At the HSE06 level, a defect pair of Hf-site Mg and Hf-site Ti (Mg_Hf–Ti_Hf) in m-HfO2 (charge -1, spin 1/2, about C1 symmetry, nucleus: Ti with 7 O at 1.78 to 2.40 Å, part of the defect, 4.2 Å from the atom with the most spin) (remark: this charge is never the stable one) shows a net unpaired spin inside the atomic Voronoi polyhedron of 0.000 electrons.
According to r2SCAN on HSE06 geometries, Si-site Ag (Ag_Si) in 4H-SiC (P63mc, No. 186) (4H polytype, charge -1, spin 1, on the hexagonal site of Si, about C3v symmetry, nucleus: Ag with 4 C at 2.13 to 2.15 Å, part of the defect, 2.14 Å from the atom with the most spin) has a net unpaired spin inside the atomic Voronoi polyhedron of 0.343 electrons.
At the HSE06 level, a substitutional Hg atom (Hg_Ge) in diamond-cubic Ge (Fd-3m, No. 227) (at the measured lattice, charge 0, spin 1, about C3v symmetry, nucleus: Ge with 4 Ge at 2.45 Å, 6.19 Å from the atom with the most spin, mean of 6 alike) (remark: the ground state is unsure; probably depends on the cell's size; sensitive to the k-mesh) shows a net unpaired spin inside the atomic Voronoi polyhedron of 0.035 electrons, a l = 0 projected spin population in the atom's PAW sphere of 0.002 electrons, a site-projected net spin of p character (PAW sphere) of 0.021 electrons and an atomic d spin population ρd (PAW sphere) of 0.001 electrons.
At the PBEsol on HSE06 geometries level, Hf-site Rh (Rh_Hf) in HfZrO4 (Pc, No. 7) (polar orthorhombic phase, Hf and Zr in alternate (001) planes, charge -2, spin 1/2, about C1 symmetry, nucleus: Zr with 7 O at 1.96 to 2.29 Å, 3.49 Å from the atom with the most spin) shows a net unpaired spin inside the atomic Voronoi polyhedron of 0.007 electrons.
At the r2SCAN on HSE06 geometries level, a defect pair of a substitutional Ga atom and Co at an interstitial site (Ga_Si–Co_i) in diamond cubic Si (charge 0, spin 1, about C3v symmetry, nucleus: Si with 4 Si at 2.35 to 2.36 Å, 4.55 Å from the atom with the most spin, mean of 3 alike) shows a net unpaired spin inside the atomic Voronoi polyhedron of 0.008 electrons.
According to DD-PBE0 on HSE06 geometries, a defect pair of O-site C and Zr-site Sc (C_O–Sc_Zr) in m-ZrO2 (charge 0, spin 1/2, on the O site with 3 Zr at a mean 2.09 Å, about C1 symmetry, nucleus: Sc with 6 O at 2.07 to 2.26 Å and 1 C at 2.30 Å, part of the defect, 2.3 Å from the atom with the most spin) (remark: this charge is never the stable one) has a net unpaired spin inside the atomic Voronoi polyhedron of 0.048 electrons.